Simulation summary

| Crystal | Symmetry | System | Theory | Remark | Surface energy [J/m²] |
|---|---|---|---|---|---|
| KOsF6 | R-3 | (11-20) slab, slab thickness = 3.8 Å | DFT (r2SCAN) | - | 0.1 |
| PdNi3 | R-3m | (11-20) surface, 7.7 Å film | hybrid DFT (HSE06) | doubtful: it includes the strain energy of another functional's geometry | 1.5 |